Computed values

formula & case & theory & remark & result \\
\hline
Rh_Si in TiSi(210) (Si/Ti-terminated, site depth 5.0 Å) & axes b < c < a & BEEF-vdW on rescaled rev-vdW-DF2 geometries & the same calculation in rev-vdW-DF2 missed its lab check on pure metals & substitution energy (Rh taken from solid Rh, Si returned to solid Si) 1.04 eV \\
amorphous InGaZnO_x (In/Ga/Zn molar ratio 2/3/1) & O atom (bonded to 1 In and 2 Ga at 1.85 to 2.10 Å), defect-free, quenched sample 8 & r2SCAN with semicore states & such values missed their lab check; a learned potential made the glass & quadrupole coupling C_Q of ¹⁷O 4.91 MHz \\